Computed values

AsH3 on amorphous Al2O3 (7.2 F per nm²), undissociated, 0.90 molecules/nm²
functional: ωB97M-V//r2SCAN+rVV10
remark: not checked against measurements; one small patch, and a learned potential made the glass; the surface is metastable, as it has a lower form
ΔE_ads (negative means binding): -0.70 eV

Al(N(CH3)2)2Cl adsorbed on Al/Cu-terminated θ-CuAl2(101)
functional: RPBE//rev-vdW-DF2
remark: the same calculation in rev-vdW-DF2 missed its lab check
binding energy to the surface (negative if bound): -0.90 eV
ΔE_f (vs. Al(s), CH4(g), NH3(g), HCl(g), H2(g)): 2.29 eV

Ti(N(CH3)2)2Cl2 adsorbed on Si-terminated C54-TiSi2(111) precovered with 17.6 Ti per nm², surface cell area 1.36 nm²
functional: rev-vdW-DF2
remark: this method missed its lab check on clean surfaces; the program warned about an electronic state; an adsorbed state may be short-lived; it may split as it lands
binding energy to the surface (negative if bound): -4.62 eV
ΔE_ads relative to the clean surface (positive = weaker adsorption): -2.88 eV

CH3CH2I on Rh(111) with 9.9 preadsorbed CO per nm², surface cell area 1.01 nm²
functional: optB88-vdW//rev-vdW-DF2
remark: the same calculation in rev-vdW-DF2 missed its lab check on clean surfaces
binding energy to the surface (negative if bound): -0.94 eV
ΔE_ads relative to the clean surface (positive = weaker adsorption): 0.39 eV

Ni(CO)4(ads) on (Al,Ni)-terminated NiAl(110) with C2H5(ads) already present at 4.3 nm⁻², surface cell area 0.94 nm²
functional: RPBE//rev-vdW-DF2
remark: the same calculation in rev-vdW-DF2 missed its lab check on clean surfaces; the layer rearranges into a higher form than its reference, and a lower one may exist
binding energy to the surface (negative if bound): 1.53 eV
ΔE_ads relative to the clean surface (positive = weaker adsorption): 1.93 eV

RuCl4 on Ru(0001) with 5.9 preadsorbed CH3 per nm², surface cell area 1.02 nm²
functional: r2SCAN+rVV10//rev-vdW-DF2
remark: the same calculation in rev-vdW-DF2 missed its lab check on clean surfaces; may be bound too weakly, as this method favours another spin
binding energy to the surface (negative if bound): -4.63 eV

adsorption of CO on fluorinated wurtzite ZnO(0001) carrying 5.6 bridging F per square nanometre, undissociated, 0.92 molecules/nm²
functional: RPBE-D3//r2SCAN+rVV10
remark: not checked against measurements; the slab has an unscreened polarization field
ΔE_ads (negative means binding): -0.35 eV

SnCl4 adsorbed on clean cubic TaN(100) (distorted), undissociated, 0.65 molecules/nm²
functional: rev-vdW-DF2
remark: the same calculation in r2SCAN+rVV10 missed its lab check; partly dissociated, with a bond stretched by over 18%; the thin slab distorts; the surface is metastable, as it has a lower form; at best metastable, as a reacted form is lower in r2SCAN+rVV10
ΔE_ads (negative means binding): -6.25 eV

Mo((CH3)3CN)2(N(CH3)2)2 adsorbed on Mo(321) precovered with 5.4 CO per nm², surface cell area 1.67 nm²
functional: RPBE//rev-vdW-DF2
remark: the same calculation in rev-vdW-DF2 missed its lab check on clean surfaces
binding energy to the surface (negative if bound): 1.48 eV

HF adsorbed on the mixed aluminum/iridium-terminated (110) face of IrAl already covered with 11.7 fluorine atoms per square nanometer, surface cell area 1.02 nm²
functional: r2SCAN+rVV10//rev-vdW-DF2
remark: the same calculation in rev-vdW-DF2 missed its lab check on clean surfaces; the surface itself rearranges; the layer rearranges into a lower form than its reference; may include a further rebuilding of the surface
binding energy to the surface (negative if bound): -0.78 eV
ΔE_ads relative to the clean surface (positive = weaker adsorption): -0.47 eV

adsorption structure of TaF5 on bare, non-hydroxylated m-HfO2(-111), undissociated, 0.76 molecules/nm²
functional: HSE06-D3//r2SCAN+rVV10
remark: not checked against measurements; counts from the monomer, though the vapour can be largely dimers; at best metastable, as a reacted form is lower in r2SCAN+rVV10
ΔE_ads (negative means binding): -3.58 eV

Hf(NMe2)4 adsorbed on fluorinated anatase TiO2(001), with 4.7 terminal F per nm², undissociated, 0.78 molecules/nm²
functional: RPBE-D3//r2SCAN+rVV10
remark: not checked against measurements; the real surface's reconstruction is left out; at best metastable, as a reacted form is lower in r2SCAN+rVV10
ΔE_ads (negative means binding): -2.39 eV

MoO2Cl2 on the bare 4H-SiC(11-20) surface, undissociated, 0.93 molecules/nm²
functional: ωB97M-V//r2SCAN+rVV10
remark: the same calculation in r2SCAN+rVV10 missed its lab check; partly dissociated, with a bond stretched by over 18%
ΔE_ads (negative means binding): -5.21 eV

CH3C(O)CHCCH2 adsorbed on Si-terminated PtSi(011) (axes b < a < c) precovered with 15.8 Si per nm², 1.58 nm² cell
functional: RPBE//rev-vdW-DF2
remark: the same calculation in rev-vdW-DF2 missed its lab check on clean surfaces; the surface itself rearranges; the search may have missed a lower arrangement of the layer
binding energy to the surface (negative if bound): -1.81 eV
ΔE_ads relative to the clean surface (positive = weaker adsorption): 0.46 eV

CoCl2(ads) on (Al,Co)-terminated CoAl(110) with CH3(ads) already present at 6.6 nm⁻², surface cell area 0.91 nm²
functional: rev-vdW-DF2
remark: this method missed its lab check on clean surfaces; the layer rearranges into a higher form than its reference, and a lower one may exist
binding energy to the surface (negative if bound): -2.12 eV

Al(CH3)2Cl adsorbed on Al/Rh-terminated RhAl(110) precovered with 5.9 Cl per nm², 1.01 nm² cell
functional: r2SCAN+rVV10//rev-vdW-DF2
remark: the same calculation in rev-vdW-DF2 missed its lab check on clean surfaces; the layer rearranges into a higher form than its reference, and a lower one may exist; an adsorbed state may be short-lived
binding energy to the surface (negative if bound): -1.25 eV
ΔE_ads relative to the clean surface (positive = weaker adsorption): 0.61 eV

atomic Cl adsorbed on Ni-terminated δ-Ni2Si(100) (axes b < a < c) precovered with 7.6 CH3 per nm², 1.05 nm² cell
functional: rev-vdW-DF2
remark: this method missed its lab check on clean surfaces; the layer rearranges into a higher form than its reference, and a lower one may exist; the search may have missed a lower arrangement of the layer
binding energy to the surface (negative if bound): -2.58 eV
ΔE_ads relative to the clean surface (positive = weaker adsorption): 0.99 eV

Si2Cl6 on Si-terminated tetragonal MoSi2(112) with 1.8 C6H6 nm⁻² preadsorbed, surface cell area 1.65 nm²
functional: rev-vdW-DF2
remark: this method missed its lab check on clean surfaces
binding energy to the surface (negative if bound): -0.74 eV

adsorbed C2H2 on the Si-terminated (110) surface of Mo3Si at a preadsorbed Si coverage of 17.7 atoms nm⁻², surface cell area 1.35 nm²
functional: optB88-vdW//rev-vdW-DF2
remark: the same calculation in rev-vdW-DF2 missed its lab check on clean surfaces; the search may have missed a lower arrangement of the layer
binding energy to the surface (negative if bound): -2.35 eV
ΔE_ads relative to the clean surface (positive = weaker adsorption): -0.14 eV

triethylgallium on clean copper (100), undissociated, 0.99 molecules/nm²
functional: rev-vdW-DF2
remark: the same calculation in r2SCAN+rVV10 missed its lab check; partly dissociated, with a bond stretched by over 18%
ΔE_ads (negative means binding): -1.13 eV

Ti(NMe2)4 adsorbed on bare rutile SnO2(110), undissociated, 0.78 molecules/nm²
functional: RPBE-D3//r2SCAN+rVV10
remark: not checked against measurements; depends on the slab's thickness; at best metastable, as a reacted form is lower in r2SCAN+rVV10
ΔE_ads (negative means binding): -1.81 eV

HCl adsorbed on Si-terminated NiSi2(111) precovered with 5.2 Cl per nm², 1.15 nm² cell
functional: r2SCAN+rVV10//rev-vdW-DF2
remark: the same calculation in rev-vdW-DF2 missed its lab check on clean surfaces
binding energy to the surface (negative if bound): -0.32 eV
ΔE_ads relative to the clean surface (positive = weaker adsorption): -0.12 eV

atomic I adsorbed on Si-terminated CoSi2(111) precovered with 1.8 PF3 per nm², 1.12 nm² cell
functional: optB88-vdW//rev-vdW-DF2
remark: the same calculation in rev-vdW-DF2 missed its lab check on clean surfaces
binding energy to the surface (negative if bound): -2.38 eV
ΔE_ads relative to the clean surface (positive = weaker adsorption): 0.08 eV

adsorbed SiH4 on tetragonal WSi2(112) (Si termination, Si precoverage 7.2 nm⁻²), surface cell area 1.24 nm²
functional: optB88-vdW//rev-vdW-DF2
remark: the same calculation in rev-vdW-DF2 missed its lab check on clean surfaces
binding energy to the surface (negative if bound): -0.34 eV
ΔE_ads relative to the clean surface (positive = weaker adsorption): -0.07 eV

trisilylamine adsorbed on Ge(100)-(2×1), with one Cl on each dimer atom, coverage 0.78 per nm², intact
functional: rev-vdW-DF2//r2SCAN+rVV10
remark: not checked against measurements; at best metastable, as a reacted form is lower in r2SCAN+rVV10
ΔE_ads (negative means binding): -0.32 eV

adsorbed RuCl2(CO)3 on the Al-terminated (100) surface of RuAl at a preadsorbed Al coverage of 14.9 atoms nm⁻², surface cell area 1.07 nm²
functional: rev-vdW-DF2
remark: this method missed its lab check on clean surfaces; it may split as it lands; the layer is metastable
binding energy to the surface (negative if bound): -4.42 eV

SiH3Cl adsorbed on Si-terminated NbSi2(10-12) precovered with 16.9 Nb per nm², 1.53 nm² cell
functional: RPBE//rev-vdW-DF2
remark: the same calculation in rev-vdW-DF2 missed its lab check on clean surfaces; an adsorbed state may be short-lived; it may split as it lands; the layer has a lower arrangement that the search missed; the layer is metastable
binding energy to the surface (negative if bound): -1.92 eV

Ti(CH3)Cl3 adsorbed on C-precovered (10.7 nm⁻²) Al-terminated Al3Ti(110), surface cell area 1.4 nm²
functional: optB88-vdW//rev-vdW-DF2
remark: the same calculation in rev-vdW-DF2 missed its lab check on clean surfaces; the surface itself rearranges; the layer rearranges into a lower form than its reference; an adsorbed state may be short-lived; it may split as it lands; may include a further rebuilding of the surface
binding energy to the surface (negative if bound): -3.99 eV
ΔE_ads relative to the clean surface (positive = weaker adsorption): -1.74 eV

TMCS on bare Nb(110), undissociated, 0.81 molecules/nm²
functional: rev-vdW-DF2
remark: the same calculation in r2SCAN+rVV10 missed its lab check; at best metastable, as a reacted form is lower in r2SCAN+rVV10
ΔE_ads (negative means binding): -0.68 eV

Si2Cl6 adsorbed on bare In0.5Ga0.5As(110), coverage 0.69 per nm², intact
functional: r2SCAN+rVV10
remark: this method missed its lab check; the alloy is an ordered stand-in; at best metastable, as a reacted form is lower in r2SCAN+rVV10
ΔE_ads (negative means binding): -0.86 eV

Ir(EtCp)(cod) adsorbed on Ir(211) precovered with 5.5 H per nm², 1.82 nm² cell, cod: 1,5-cyclooctadiene
functional: RPBE//rev-vdW-DF2
remark: the same calculation in rev-vdW-DF2 missed its lab check on clean surfaces; an adsorbate's ring lies on the surface, and has nearly left its metal
binding energy to the surface (negative if bound): 0.87 eV
ΔE_ads relative to the clean surface (positive = weaker adsorption): 1.48 eV

SiH2Cl2 adsorbed on bare tetragonal SrTiO3(001), SrO-ended, coverage 0.83 per nm², intact
functional: RPBE-D3//r2SCAN+rVV10
remark: not checked against measurements; the real surface's reconstruction is left out; a bond of the surface opens
ΔE_ads (negative means binding): -2.90 eV